Computed values

PET-MAD-S 1.6 (machine-learned potential) predicts that orthorhombic PbGe₇ (space group Pmm2) has a heat of formation of 0.09 eV atom⁻¹.
LAK predicts that trigonal Pb₂MgS₂Se (space group P3m1) (remark: doubtful: it includes the strain energy of another functional's geometry) has a heat of formation of -0.94 eV atom⁻¹.
revPBE+D3(BJ) gives monoclinic AlB₂N₂P (space group Cm) a heat of formation of -0.58 eV atom⁻¹.
MACE-MPA-0 (machine-learned potential) predicts that tetragonal Zr₂Ni₂In (space group P4/mbm) has a heat of formation of -0.51 eV atom⁻¹.
PBE+D4 gives nevskite (bismuth monoselenide) (remark: doubtful: it includes the strain energy of another functional's geometry) a heat of formation of -0.34 eV atom⁻¹. Measurements on it find a formation enthalpy of -48.1 kJ/mol (298.15 K, direct synthesis calorimetry).
DFT-LDA gives InCu7O4 (space group C2/m) (remark: doubtful: it includes the strain energy of another functional's geometry) a heat of formation of -0.52 eV atom⁻¹.
PBE+U gives Ag2MnTiF8 (space group I-4) a heat of formation of -2.63 eV atom⁻¹.
r²SCAN+D3(BJ) predicts that orthorhombic TaWSn₂S₈ (space group Pmm2) has a heat of formation of -0.54 eV atom⁻¹.
SevenNet-l3i5 (machine-learned potential) gives tetragonal Ge₂ZrSnO₆ (space group P4/mmm) a heat of formation of -1.45 eV atom⁻¹.
DFT (PBEsol) predicts that Mg2FeRhNi4C2 (space group I4/mmm) has a heat of formation of -0.17 eV atom⁻¹.
PBE+D3(BJ) gives WMoS4 (space group P2/m) a heat of formation of -0.71 eV atom⁻¹.
PET-OMat-S (machine-learned potential) predicts that orthorhombic Cu₃Co (space group Pmm2) has a heat of formation of 0.13 eV atom⁻¹.